Computed values

[PET-OMAD-S (machine-learned potential)] CuPt-ordered InGaAs2 in R3m, -1.5% biaxial strain in the (0001) plane: strain-induced change in total energy = 4.499 meV atom⁻¹, mean in-plane stress (negative in compression) = -1.886 GPa
[PBE] Sn3PbS2Se2, sheet, +4.5% biaxial strain in its plane: strain-induced change in total energy = 23.11 meV atom⁻¹, average in-plane stress (tensile positive) = 1.539 N/m
[PBE] indium metaphosphate (InP3O9) in Cc, no. 9, -1.5% biaxial strain in the (001) plane, other dimensions held: strain-induced change in total energy = 3.332 meV atom⁻¹, mean in-plane stress (negative in compression) = -2.135 GPa
[SevenNet-0+D3(BJ) (machine-learned potential)] Ge1 Hg1 Li2 O4 in C2221, no. 20, +3% uniaxial strain along [010]: strain-induced change in total energy = 2.813 meV atom⁻¹, uniaxial tensile stress (negative in compression) = 2.410 GPa
[GFN1-xTB (tight binding)] Al1 As3 Ga2 in Cm, no. 8, -1.5% uniaxial strain along [100], other dimensions held: strain-induced change in total energy = 1.755 meV atom⁻¹, uniaxial tensile stress (negative in compression) = -1.634 GPa
[LDA] stannite copper cadmium tin selenide in I-42m, no. 121, +1% biaxial strain in the (001) plane, other dimensions held: strain-induced change in total energy = 2.078 meV atom⁻¹, mean in-plane stress (negative in compression) = 1.388 GPa
[PBEsol] cristobalite-type germanium(IV) oxide in P41212, no. 92, +1% uniaxial strain along [110]: strain-induced change in total energy = 0.054 meV atom⁻¹, uniaxial tensile stress (negative in compression) = 0.312 GPa
[PET-MAD-S 1.6 (machine-learned potential)] lithium metatitanate (Li2TiO3) in Immm, no. 71, +3.38% shear strain between [001] and [100]: strain-induced change in total energy = 0.701 meV atom⁻¹, τ_shear = 0.831 GPa
[PET-MAD-S 1.6 (machine-learned potential)] B1 tantalum(IV) carbide, +2% uniaxial strain along [111], other dimensions held: strain-induced change in total energy = 5.184 meV atom⁻¹, uniaxial tensile stress (negative in compression) = 7.432 GPa
[PET-OMAD-S (machine-learned potential)] As5 Nb6 P1 in C2, no. 5, +2% biaxial strain in the (001) plane: strain-induced change in total energy = 13.71 meV atom⁻¹, mean in-plane stress (negative in compression) = 6.281 GPa
[PBE] ordered Mg0.5Zn0.5O in P3m1, no. 156, +2.4% uniaxial strain along [0001]: strain-induced change in total energy = 2.639 meV atom⁻¹, uniaxial tensile stress (negative in compression) = 3.158 GPa
[PBEsol] ordered Zr0.5Ti0.5O2 in I-4m2, no. 119, -0.5% uniaxial strain along [110]: strain-induced change in total energy = 0.144 meV atom⁻¹, uniaxial tensile stress (negative in compression) = -0.662 GPa
[PBE] C2 Ta1 W1 in P3m1, no. 156, -3.6% uniaxial strain along [1-100], other dimensions held (remark: doubtful): strain-induced change in total energy = 15.75 meV atom⁻¹
[CHGNet 0.3.0 (machine-learned potential)] SiO2 in P6322, +1.5% biaxial strain in the (11-20) plane, other dimensions held: strain-induced change in total energy = 3.688 meV atom⁻¹, mean in-plane stress (negative in compression) = 2.392 GPa
[vdW-DF2] gallium monoselenide (GaSe), nanosheet, +1.5% biaxial strain in its plane: strain-induced change in total energy = 3.413 meV atom⁻¹, average in-plane stress (tensile positive) = 1.023 N/m
[PBEsol] BiSb5Se9, sheet, +2.4% uniaxial strain in its plane, at right angles to a shortest lattice vector: strain-induced change in total energy = 3.135 meV atom⁻¹, σ2D (uniaxial, tensile positive) = 1.504 N/m